DFT results

Crystal; Case; Theory; Remark; Ground-state q_Bader(Mo) [e]; net Bader charge of the core-ionized molybdenum atom, core-hole charge included [e]; Range of initial-state Mo 3d5/2 core-level shifts among like atoms (max − min) [eV]
bare Mo(110); "surface Mo atom (bonded to 10 Mo, and to Cl of the adsorbate; level with the adsorbate-free surface's top heavy atom; one of 8 alike) beside reacted MoOCl4 (split into ClMoO (on Mo) and 3 × Cl (on Mo)), coverage 0.89 per nm²"; r2SCAN on r2SCAN+rVV10 geometries; other products may be lower; 0.16; -0.27; 0.14